Calculated properties

Compound	Space group	System	Theory	Defect's donor level, below the conduction-band bottom [eV]	Defect's acceptor level, above the valence-band top [eV]	Defect's deepest level, from the nearer band edge [eV]
Hf3ZrO8	P-1	interstitial S	r2SCAN, against HSE06's band edges	2.69	3.13	2.69